Computed values

Task: estimate the HSEsol result for Pb3Se2Br2 [C2/m, no. 12].
Answer: volume 34.1 Å³ per atom